## monoclinic CoV2Se4 (C2/m, monoclinic), +1% [100] uniaxial strain
DFT-r2SCAN results
longest distance from Co to its first shell of neighbours: 2.465 Å
mean transverse strain: -0.201 %

## trigonal KMgNiO6I (P312, trigonal), +3.6% isotropic strain within the (0001) plane
DFT-r2SCAN results
strain normal to the (0001) plane: -0.688 %

## orthorhombic CaSrTi2O6 (Amm2, orthorhombic)
DFT-PBE results
static dielectric constant: 65
measured: Sr0.5Ca0.5TiO3 (alloy): static permittivity = 236 (ceramic, at 1.2 GHz)

## tetragonal Mg2SSe (P-4m2, tetragonal)
DFT-r2SCAN results
calculated band gap: 3.5 eV